Calculated properties

| crystal | space group | case | theory | remark | binding energy (positive for attraction) [eV] |
|---|---|---|---|---|---|
| molybdenum | Im$\bar{3}$m | pair of substitutional tantalum (replacing molybdenum) and interstitial nitrogen atoms, 108-site supercell, 1.96 Å apart, sharing 4 host neighbours, N beside 5 Mo | PBEsol on rescaled r²SCAN geometries | not checked against measurements | -0.142 |